r²SCAN predicts that Ca2Pd4InSi3 (space group P-4m2, #115) has a Si 3p orbital occupancy per atom of 3.1 and a normalized first moment of the occupied Si 3p projected density of states about EF of -3.27 eV.
r²SCAN predicts that V4Ru5Cu (space group P4/mmm) (remark: metallic, and in good metals electrons carry most of the heat) has a B/G of 2.30, a P-wave velocity VP of 6.42 km s⁻¹, a S-wave velocity VS of 3.37 km s⁻¹, an average sound speed v_avg of 3.77 km s⁻¹, a TD of 474 K and a minimum lattice thermal conductivity of 1.3 W m⁻¹ K⁻¹.